DFT results

crystal, case, method, remark, "surface excess energy per unit area relative to the parent crystal and gaseous H2O at 0 K, averaged over both sides [J/m2]"
a free-standing (101) film of 8 cation layers cut from polar orthorhombic (Pca21) ZrO2, "polar axis c, with 1 H2O taken up on each face per 37 Å² cell", one-shot HSE06 on r2SCAN+rVV10 orbitals and geometries, not checked against measurements; includes the effect of the field from its faces' net charge; it may have no barrier to the lower form; only metastable, 0.898